Simulation summary

We ran r²SCAN on the nitrogen-on-oxygen substitutional defect in amorphous indium-gallium-zinc oxide (In:Ga:Zn molar ratio of 1:1:2) (O site, pre-defect bonds 1.84/1.88 Å to Ga and 1.97 Å to Zn, E$_{F}$ = E$_{C}$, vs. ½N$_{2}$ and ½O$_{2}$) (remark: a learned potential made the glass; not checked against measurements, and a related check on crystals missed; one site in one model) and found that its formation energy in charge state -1 is 3.95 eV.